Computed values

According to DFT (r2SCAN), Cs₂Cu₄ScReTe₄Se₄ (C2, No. 5) has a net magnetization of 0.00 Bohr magnetons per atom.